Computed values

Task: estimate the HSEsol result for a sheet of GeCr2SiSe6 (R3) (2 layers) (remark: doubtful).
Answer: conduction band minimum below the vacuum level 4.74 eV

Task: estimate the RPBE result for an atomically thin sheet of Bi1 Sb1 Se3 (remark: doubtful).
Answer: conduction band minimum below the vacuum level 4.82 eV

Task: estimate the HSE06@PBE result for the (111) surface of CaF2 (Fm-3m) (6.4 Å film).
Answer: conduction band minimum below the vacuum level 1.26 eV

Q: What does PBE+D3(BJ) give for an atomically thin sheet of ordered In₀.₅Ga₀.₅S (R3m, #160) (2 layers) (remark: doubtful)?
A: The conduction band minimum below the vacuum level is 4.85 eV.

Task: estimate the DFT (r2SCAN) result for the (11-20) surface of ferroelectric LiNbO3 (R3c) (10.1 Å film).
Answer: conduction band minimum below the vacuum level 3.73 eV
Experimentally, LiNbO3 (R3c) has an electron affinity of 1.5 eV.

Q: What does hybrid DFT (HSE06) give for a (110)-oriented film of zinc germanium diarsenide (about 8 Å thick, with Bi for the outermost As)?
A: The conduction band minimum below the vacuum level is 4.03 eV.

Q: What does WC give for the (11-20) surface of Be3ZnS2Se2 (R3m) (9.0 Å film)?
A: The conduction band minimum below the vacuum level is 3.90 eV.

Q: What does PBE+D3(BJ)+U give for an atomically thin sheet of O4 Sn3 Zn1 (I4mm, #107) (3 layers) (remark: doubtful)?
A: The conduction band minimum below the vacuum level is 3.77 eV.

Task: estimate the PBE0@PBE result for an atomically thin sheet of ordered PtPdSe₂Te₁.₅S₀.₅ (remark: doubtful).
Answer: conduction band minimum below the vacuum level 3.40 eV

Task: estimate the HSEsol result for a (001)-oriented film of scandium(III) nitride (about 9 Å thick, with Al for the outermost Sc).
Answer: conduction band minimum below the vacuum level 4.54 eV

Task: estimate the DFT (LDA) result for the (100) surface of ordered Mg₀.₆Zn₀.₄O (C2/m, #12) (4.3 Å film).
Answer: conduction band minimum below the vacuum level 4.07 eV

Task: estimate the DFT (PBE) result for the (100) surface of ordered Sr₀.₅Ca₀.₅TiO₃ (I4̄2m, #121) (5.4 Å film).
Answer: conduction band minimum below the vacuum level 2.41 eV

Task: estimate the hybrid DFT (HSE06) result for a Bi-on-Te substitution in a sheet of gallium monotelluride (1 in 18).
Answer: conduction band minimum below the vacuum level 5.05 eV

Q: What does PBE+D3(BJ) give for the (112̄0) surface of magnesium tin nitride (R3m, #160) (6.8 Å film)?
A: The conduction band minimum below the vacuum level is 4.64 eV.

Q: What does PBE+D3(BJ) give for an atomically thin sheet of ordered MoSe₁.₇₅S₀.₂₅ (R3m, #160) (1 layer) (remark: doubtful)?
A: The conduction band minimum below the vacuum level is 3.74 eV.

Q: What does DFT (PBEsol) give for the (100) surface of lithium manganese(II) phosphate (I4̄, #82) (12.1 Å film)?
A: The conduction band minimum below the vacuum level is 3.85 eV.

Q: What does vdW-DF-cx give for an atomically thin sheet of cadmium dichloride (R3̄m, #166) (2 layers)?
A: The conduction band minimum below the vacuum level is 3.99 eV.

Task: estimate the HSE03 result for an atomically thin sheet of Br3 F3 Sc2 (remark: doubtful).
Answer: conduction band minimum below the vacuum level 2.63 eV

Task: estimate the rVV10 result for an atomically thin sheet of Al1 Ga2 N3 (Fmm2, #42) (1 layer).
Answer: conduction band minimum below the vacuum level 3.15 eV

Q: What does DFT (PBEsol) give for the (112̄0) surface of ordered Ge₀.₅SiSn₀.₅C (P3m1, #156) (3.5 Å film)?
A: The conduction band minimum below the vacuum level is 4.12 eV.

Task: estimate the HSE03 result for the (112̄0) surface of Al1 Ga2 P2 Sb1 (P3m1, #156) (4.1 Å film).
Answer: conduction band minimum below the vacuum level 3.48 eV

Task: estimate the revPBE+D3(BJ) result for the (010) surface of In3PSb2 (Imm2) (20.1 Å film).
Answer: conduction band minimum below the vacuum level 4.14 eV

Q: What does DFT (r2SCAN) give for the (112̄0) surface of lithium bismuthate (R3̄c, #167) (10.9 Å film)?
A: The conduction band minimum below the vacuum level is 7.39 eV.

Task: estimate the DFT (r2SCAN) result for the (112̄0) surface of rhombohedral BiAlO₃ (R3c, #161) (5.4 Å film).
Answer: conduction band minimum below the vacuum level 1.87 eV